Calculated properties

Calculations on SnSTe in C2/m, no. 12 (-1.6% isotropic strain within the (100) plane) with r2SCAN+rVV10 yield an average volume per atom of 28.3 A^3/atom. Calculations on K2SeCl4 in I4/mmm, no. 139 with PBEsol yield an average volume per atom of 29.4 A^3/atom. Calculations on niobium tetrafluoride (NbF4) in I4/mmm, no. 139 with r2SCAN+rVV10 yield an average volume per atom of 12.9 A^3/atom. With PBEsol, we obtain for Sc4HfTiIr6 in C2/m, no. 12 (+0.5% isotropic strain within the (100) plane) an average volume per atom of 16.2 A^3/atom. With r²SCAN, we obtain for Cd4SSe2Te in P-4m2, no. 115 a Debye temperature (elastic) of 182.2 K. With SevenNet-l3i5 (machine-learned potential), we obtain for CdPbTeO6 in P312, no. 149 an isotropic shear modulus μ (Hill approximation) of 34.87 GPa, a Hill-averaged Young's modulus of 93.25 GPa, a second-order elastic constant C11 of 200.3 GPa, a second-order elastic constant C12 of 115.5 GPa, a second-order elastic constant C13 of 52.23 GPa and a second-order elastic constant C33 of 101.7 GPa. With PBEsol, we obtain for cadmium selenide (CdSe) in Pmmn, no. 59 (remark: without LO-TO splitting) a maximum zone-center phonon frequency (no LO-TO splitting) of 210 cm⁻¹. With PET-OMAD-S (machine-learned potential), we obtain for CuGePSe in R3m, no. 160 an average volume per atom of 20.1 A^3/atom. Calculations on CuCdAlS3 in Cm, no. 8 with PET-OMAD-S (machine-learned potential) (remark: without LO-TO splitting) yield a maximum zone-center phonon frequency (no LO-TO splitting) of 457 cm⁻¹. Calculations on Be2Ge2P3Sb in C2 with MACE-MPA-0 (machine-learned potential) yield an E_f of -0.15 eV per atom. With PBEsol+D3(BJ), we obtain for HgZn3SeTe3 in P3m1, no. 156 an E_f of -0.28 eV per atom. Calculations on Pb2CdSnSe4 in R-3m, no. 166 with PBEsol (remark: without LO-TO splitting) yield a maximum zone-center phonon frequency (no LO-TO splitting) of 157 cm⁻¹. Calculations on Ag4SiGeSe6 in Cm, no. 8 with PBEsol yield an average volume per atom of 24.5 A^3/atom. Calculations on ZrSnPtS6 in P3m1, no. 156 with HSE06+D3(BJ) (remark: without LO-TO splitting) yield a maximum zone-center phonon frequency (no LO-TO splitting) of 384 cm⁻¹. With r²SCAN, we obtain for Nb3W2Mo in P2/m, no. 10 (+1.5% uniaxial deformation along [001]) a longest W bond length in the first coordination shell of 3.299 angstrom and a mean transverse strain ε_trans of -0.529 %. With r2SCAN+SOC, we obtain for TiMoNbIr in F-43m a N(E) within ~0.2 eV of E_F of 0.537 states/eV per atom and a ⟨v_F⟩ of 2.651 10⁵ m/s. Calculations on La3ZnIn2 in P4/mmm (+1.5% biaxial strain in the (001) plane) with r2SCAN+SOC yield a N(E) within ~0.2 eV of E_F of 0.825 states/eV per atom, a strain energy per atom of 2.357 meV/atom and a mean in-plane normal stress in the tension-positive convention of 0.821 GPa. Calculations on zirconium molybdate (ZrMo2O8) in C2/c, no. 15 (-2.4% axial strain along [010] at fixed cross-section) with PBEsol yield a total (electronic + ionic) dielectric constant of 13.6. With PBEsol, we obtain for Cu3Al5 in Cmm2, no. 35 (remark: doubtful) a N(E) within ~0.2 eV of E_F of 0.312 states/eV per atom. Calculations on BaAg2VS4 in I222, no. 23 with BEEF-vdW yield a N(E) within ~0.2 eV of E_F of 0.443 states/eV per atom, a spin polarization near the Fermi level of 99.49 % and a largest local spin magnetic moment μ_spin of 1.018 μ_B. With vdW-DF3-opt2, we obtain for Hf3W2 in R-3m, no. 166 an E_f of 0.02 eV per atom. With HSE06, we obtain for SrCu2P in I-4m2, no. 119 a N(E) within ~0.2 eV of E_F of 0.417 states/eV per atom and a ⟨v_F⟩ of 4.494 10⁵ m/s. Calculations on In5GaAs6 in P-4m2, no. 115 with SCAN+rVV10 yield an average volume per atom of 27.1 A^3/atom. In experiments on unstrained MoSe2 (2H, P63/mmc), the smallest direct gap is 1.69 eV (single crystal, 77 K, A exciton series limit, E perpendicular to c, exciton absorption series). With LDA, we obtain for 3R-molybdenum diselenide (-3% uniaxial deformation along [11-20]) a calculated minimum direct band gap of 1.652 eV. With PBEsol, we obtain for BaAl2AuZn in I4mm, no. 107 an average volume per atom of 21.9 A^3/atom. With PBEsol, we obtain for Mg6SeTe5 in R3 a total (electronic + ionic) dielectric constant of 8.0. As measured, unstrained LiNbO3 (R3c) has a thermal conductivity of 0.042 W/(cm K) (300 K), a thermal conductivity of 4.5 W/(m K) (single crystal, in the basal plane, 300 K) and a thermal conductivity of 4.4 W/(m K) (single crystal, along c, 300 K). Calculations on ferroelectric LiNbO3 in R3c (-1.2% uniaxial strain along [0001]) with PBEsol yield a lowest ω_opt(Γ) (< 0 if imaginary) of 146.9 cm⁻¹, an isotropic average of the lattice thermal conductivity tensor at room temperature of 4.151 W m⁻¹ K⁻¹, an in-plane (⊥ c) lattice thermal conductivity at room temperature of 3.690 W m⁻¹ K⁻¹, a phonon thermal conductivity along the c-axis at room temperature of 5.073 W m⁻¹ K⁻¹ and an average lattice thermal conductivity of the isotopically pure crystal at room temperature of 4.157 W m⁻¹ K⁻¹. Calculations on Cd5MgSe4Te2 in P3m1, no. 156 with PBEsol (remark: without LO-TO splitting) yield a maximum zone-center phonon frequency (no LO-TO splitting) of 284 cm⁻¹. With HLE17, we obtain for Mg3CdHg2Te6 in C2/m, no. 12 (remark: doubtful) a hole eff. mass (directional harmonic avg.) of 0.782 m_e. With MACE-MPA-0 (machine-learned potential), we obtain for La2NiAs2 in I4/mmm, no. 139 a lowest ω_opt(Γ) (< 0 if imaginary) of 43.53 cm⁻¹. Calculations on nickel carbodiimide (NiCN2) in P-6m2, no. 187 with LDA yield a total magnetic moment per atom of 0.00 Bohr magnetons per atom. Calculations on Ge5S3Se2 in C2/m, no. 12 with PBEsol yield an average volume per atom of 20.0 A^3/atom.